The point defect Y(Sc) (13-fold site) in Sc₄HfRu in P4/mmm (sublattice concentration 1/16) was studied in HSE06, where its ΔE_sub equals 0.54 eV.

Cl substituting for Te (next to 1 Cd, 1 Pb and 4 Sn) in Pb2CdSnTe4 in P4mm (1 in 16) was studied in MACE-MPA-0 (machine-learned potential), where its ΔE_sub equals -0.86 eV.

The point defect In(Rh) in SrRhPF in P4/nmm (sublattice concentration 1/8) was studied in MACE-MPA-0 (machine-learned potential), where its ΔE_sub equals 1.99 eV.

Within PBEsol, the point defect Re(Mo) (next to 2 V and 6 W) in VW₅Mo₆ in Immm (sublattice concentration 1/12) (remark: doubtful: it relaxed to a cell whose proportions differ from the given one's by over 8%) is found to have a ΔE_sub of -0.10 eV.